DFT results

Within LDA, BaScCu$_2$Ge$_2$ (P$\bar{3}$m1) is found to have an average volume per atom of 19.5 Å3/atom.

MgCd$_2$PbSSe$_3$ (Pm) (fixed MgCd$_2$HgSSe$_3$ cell) was studied in PBEsol (remark: without LO-TO splitting), where its maximum zone-center phonon frequency (no LO-TO splitting) equals 361 cm-1.

Within r2SCAN, LaLuO$_3$ (Pmn2$_1$) is found to have an orientationally averaged effective hole mass (harmonic average) of 3.435 m_e, a maximum phonon frequency at Γ (simulation cell) of 598.0 cm-1 and an E$_{mix}$ (ref. La$_2$O$_3$ and Lu$_2$O$_3$, both Pnma) of 65.10 meV atom⁻¹.

Within PBEsol, Ni$_9$Fe$_2$Sn (Immm) is found to have an electronic density of states near the Fermi level (within about 0.4 eV) of 1.050 states/eV per atom, a near-E$_F$ spin polarization of -35.75 %, a Hill shear modulus of 87.90 GPa, a VRH-averaged elastic modulus E of 231.1 GPa, a maximum phonon frequency at Γ (simulation cell) of 286.2 cm-1 and a largest local magnetic moment (spin contribution) of 2.742 μB.